Computed values

| Formula | Method | Remark | Result |
|---|---|---|---|
| the gas-phase reaction [CdF2]2 → 2 CdF2 | ωB97M-V//PBE0-D3(BJ) | not checked against measurements | ΔH_diss at 298 K 140.9 kJ/mol; reaction Gibbs energy, ΔrG, at T = 298 K and p = 1 bar 102 kJ/mol; reaction Gibbs energy, ΔrG, at T = 500 K and p = 1 bar 74 kJ/mol; reaction Gibbs energy, ΔrG, at T = 700 K and p = 1 bar 45 kJ/mol |
| gas-phase reaction [HfF4]2 → 2 HfF4 | CCSD(T)//PBE0-D3(BJ) | not checked against measurements | ΔH_diss at 298 K 105.5 kJ/mol |